When the point defect As$_\text{Se}$ (next to 3 Mo) in TaMoSe$_4$ [P-6m2, No. 187] (1 in every 16 substituted) is calculated with r2SCAN+rVV10 (remark: doubtful), the mean density of states in a window of roughly ±0.4 eV centred on E$_F$ is 0.475 states/eV per atom.

When the (100) facet of CuMnAs [P4/nmm, No. 129] (8.9-Å-thick slab) is calculated with PBE (remark: not the ground state), the vacuum work function is 4.3 eV.

We ran PBE on the (001) facet of Te [Pm-3m, No. 221] (12.8-Å-thick slab) and found that its surface energy σ is 0.1 J/m^2.

We ran PBE on a (0001) film of Cu (about 13 Å thick, with Pd for the outermost Cu) and found that its mean density of states in a window of roughly ±0.2 eV centred on E$_F$ is 0.415 states/eV per atom.

When HfTiZr$_2$O$_8$ [C222, No. 21] is calculated with r²SCAN, the enthalpy of mixing ΔH$_{mix}$ from the I-4m2 end members HfZrO$_4$ and TiZrO$_4$ is 3.941 meV per atom.

We ran r²SCAN on CoMoSi4 [Cmmm] (remark: doubtful) and found that its V/N is 13 Å³/atom.

When In$_3$GaSe$_2$S$_2$ [Pm, No. 6] is calculated with HSE06+D3(BJ)-ATM, the theoretical VBM–CBM gap is 1.3 eV.

We ran PW91 on the (001) surface of Ca2Bi [I4/mmm] (8.5 Å film) and found that its VBM depth below vacuum is 3.0 eV.